We ran r2SCAN meta-GGA on NaPtRhO4 (Imma) and found that its volume per atom is 12.3 Å^3/atom. We ran r2SCAN meta-GGA on ZrNiPtAl (F-43m, No. 216) and found that its volume per atom is 15.5 Å^3/atom. When Ce4CuOS6 (P63mc) is calculated with r2SCAN meta-GGA, the volume per atom is 21.2 Å^3/atom. We ran r2SCAN meta-GGA on La<sub>5</sub>Cu<sub>4</sub>As<sub>4</sub>O<sub>4</sub>Cl<sub>2</sub> (I4/mmm, No. 139) and found that its volume per atom is 18.6 Å^3/atom.